Calculated properties

Pd<sub>3</sub>Au<sub>2</sub>Bi(11-20) in #164
functional: DFT-r2SCAN
OH adsorption energy (r2SCAN): 0.79 eV

Ta<sub>2</sub>RhAl<sub>3</sub>(0001) in #194, slab: large
functional: DFT-r2SCAN
OH adsorption energy (r2SCAN): -2.007 eV

MgPt<sub>2</sub>Ga<sub>2</sub>(011) in #59
functional: DFT-r2SCAN
OH adsorption energy (r2SCAN): -1.28 eV
OOH adsorption energy (r2SCAN): 2.19 eV
E<sub>ads</sub>(OH) − E<sub>ads</sub>(OOH) (r2SCAN): -3.466 eV

Al<sub>8</sub>Si(301) in #139, slab: large
functional: DFT-r2SCAN
OH adsorption energy (r2SCAN): -1.09 eV

perovskite CaRhO<sub>3</sub>(121) in #62, slab: large
functional: DFT-r2SCAN
OH adsorption energy (r2SCAN): -0.45 eV
OOH adsorption energy (r2SCAN): 2.81 eV
E<sub>ads</sub>(OH) − E<sub>ads</sub>(OOH) (r2SCAN): -3.265 eV

Tb<sub>2</sub>Ni<sub>2</sub>Cd(010) in #65
functional: DFT-r2SCAN
OH adsorption energy (r2SCAN): -1.97 eV
Cl adsorption energy (r2SCAN): -2.77 eV
r²SCAN adsorption energy difference ΔE_Cl − ΔE_OH: -0.802 eV

Rh7Te10 in P-1, (10-1) surface, slab: large
functional: DFT-r2SCAN
OH adsorption energy (r2SCAN): 0.84 eV
OOH adsorption energy (r2SCAN): 4.04 eV
E<sub>ads</sub>(OH) − E<sub>ads</sub>(OOH) (r2SCAN): -3.201 eV

ordered Hf<sub>0.5</sub>Zr<sub>0.5</sub>N(10-14) in #166, slab: large
functional: DFT-r2SCAN
OH adsorption energy (r2SCAN): -1.83 eV

Er<sub>2</sub>OsAl<sub>4</sub>Si<sub>2</sub>(001) in #139
functional: DFT-r2SCAN
OH adsorption energy (r2SCAN): -1.41 eV
Cl adsorption energy (r2SCAN): -2.11 eV
r²SCAN adsorption energy difference ΔE_Cl − ΔE_OH: -0.698 eV

Pd<sub>2</sub>AgAu(0001) in #160
functional: DFT-r2SCAN
OH adsorption energy (r2SCAN): 0.50 eV
OOH adsorption energy (r2SCAN): 3.91 eV
E<sub>ads</sub>(OH) − E<sub>ads</sub>(OOH) (r2SCAN): -3.413 eV

RhPtBeZn in F-43m, (110) surface, slab: large
functional: DFT-r2SCAN
OH adsorption energy (r2SCAN): -0.86 eV
OOH adsorption energy (r2SCAN): 2.71 eV
E<sub>ads</sub>(OH) − E<sub>ads</sub>(OOH) (r2SCAN): -3.572 eV

NaPd<sub>3</sub>O<sub>4</sub>(211) in #223, slab: large
functional: DFT-r2SCAN
OH adsorption energy (r2SCAN): 0.06 eV